First-principles data

Compound  Case  Theory  Remark  Direct multiphonon capture cross-section at 300 K (hole capture at charge -1) [cm²]
B4 zinc(II) oxide  Li atom occupying a Zn lattice site, net spin 1 μB at charge 0 and 0 μB at charge -1  DD-r2SCAN + one-dimensional multiphonon theory with HSE06 coupling  this level is far from its measurements; from an extrapolated curve; near or past the s-wave limit, so it only shows fast capture; such values missed their lab check badly, and real capture can be far faster  1.5e-12